Calculations on a neutral S-on-W antisite defect (S_W) in NbWMoS₆ (P3m1) (36-atom cell, chemical potentials of the pure elements) with SOGGA (remark: doubtful: it includes the strain energy of another functional's geometry) yield an energy of formation of 5.94 eV.
With MACE-MPA-0 (machine-learned potential), we obtain for a neutral Mg vacancy (8-fold site) in Mg4Rh5Zn (P4/mmm) (40-atom cell, from the pure elements) an energy of formation of 3.16 eV.
Calculations on a neutral P self-interstitial (Pᵢ) in In₂AlP₃ (Pm) (24-atom cell, chemical potentials of the pure elements) with MACE-MPA-0 (machine-learned potential) (remark: doubtful) yield an energy of formation of 2.14 eV.
Calculations on a neutral Hf-on-Cu antisite defect (Hf_Cu) in MgHfCuZn (F4̄3m) (32-atom cell, chemical potentials of the pure elements) with hybrid DFT (HSE06) (remark: doubtful: it includes the strain energy of another functional's geometry) yield an energy of formation of 2.25 eV.
With AM05, we obtain for a neutral Nb vacancy (V_Nb) (site 2 of 5) in Nb₁₄MoRh (P4/mmm) (32-atom cell, chemical potentials of the pure elements) (remark: doubtful: it includes the strain energy of another functional's geometry) an energy of formation of 2.81 eV.
With r2SCAN+D4, we obtain for a neutral C vacancy (site 1 of 2) in C3N (Cmmm) (32-atom cell, C-rich) an energy of formation of 7.96 eV.
Calculations on a neutral Zr-on-Hf antisite in Hf2Zr2C3 (P-1) (28-atom cell, from the pure elements) with DFT (r2SCAN) yield an energy of formation of 0.09 eV.
With SOGGA11, we obtain for a neutral Sc-on-Au antisite in Sc2PdAu (P4/mmm) (32-atom cell, from the pure elements) (remark: doubtful: it includes the strain energy of another functional's geometry) an energy of formation of 2.11 eV.
With SOGGA, we obtain for a neutral Zn-on-vanadium antisite defect (Zn_V) in VMn₂Zn (P4/mmm) (32-atom cell, chemical potentials of the pure elements) (remark: doubtful: it includes the strain energy of another functional's geometry) an energy of formation of 0.45 eV.
With r2SCAN+SOC, we obtain for a neutral Al-on-Hf antisite in Hf2Ti2Al3 (Cmmm) (28-atom cell, from the pure elements) (remark: doubtful: it includes the strain energy of another functional's geometry) an energy of formation of 0.78 eV.
With hybrid DFT (HSE06), we obtain for a neutral Pd vacancy (V_Pd) (site 2 of 4) in Mg₂HfPd₉ (P4/mmm) (48-atom cell, chemical potentials of the pure elements) (remark: doubtful: it includes the strain energy of another functional's geometry) an energy of formation of 1.35 eV.
Calculations on neutral interstitial H (Hᵢ) in AcCoOsO₆ (P312) (27-atom cell, chemical potentials of the pure elements) with DFT-PBEsol yield an energy of formation of -0.30 eV.